First-principles data

| Crystal | Space group | System | Functional | Remark | E − E(I212121 ordering) [meV atom⁻¹] |
|---|---|---|---|---|---|
| GaCuSTe | Pmm2 | - | optB86b-vdW | doubtful: it includes the strain energy of another functional's geometry | 10.25 |
| BeSiCO | Amm2 | - | PBE+D3 | doubtful: it includes the strain energy of another functional's geometry | 76.16 |
| GeSSe | Cc | - | DFT (LDA) | doubtful: it includes the strain energy of another functional's geometry | 1.358 |
| GaAgSSe | P1 | P1 atomic arrangement with 67% mixed pairs | RPBE | - | -1.201 |
| GaCuSSe | Aem2 | - | PBE+D3(BJ) | doubtful: it includes the strain energy of another functional's geometry | 32.86 |